Computed values

compound  space group  system  theory  remark  vacuum work function [eV]  experimental value
Ga2AlSb3(010) surface  Imm2  6.5 Å thin film  PBE+D3  -  4.76  -
TaSTe  R3m  two-dimensional (2D) nanosheet, 2L  DFT-LDA  doubtful  4.46  -
NiZnAs2Te2(100) surface  Pmn21  8.7 Å thin film  DFT (PBE)  -  4.47  -
stage-1 LiC6(10-10) surface  -  3.7 Å thin film  rSCAN  -  6.47  -
WSeTe  P63mc  two-dimensional (2D) nanosheet, 4L  PBE+D3(BJ)  doubtful  3.11  -
RuNiGeSi(100) surface  P21  14.0 Å thin film  r2SCAN meta-GGA  -  4.32  -
HfZrN2  C2/m  (010) surface, 4.8 Å film  DFT (PBE)  -  3.36  -
FeNiP4(110) surface  P2/m  5.0 Å thin film  DFT-LDA  doubtful  4.90  -
L21 VCo2Al(110) surface  -  4.0 Å thin film  DFT (PBEsol)  -  4.74  -
PdAl  -  (110) slab, thickness ≈ 9 Å, Ca substituted for the outermost Al  DFT (PBE)  -  1.63  -
titanium nitride (TiN)  -  (001) surface plane, 12.7 Å thin film  r2SCAN meta-GGA  -  2.83  TiN (Fm-3m): work function = 4.5 eV
HfSTe  P3m1  sheet, 3 layers  rev-vdW-DF2  -  4.24  -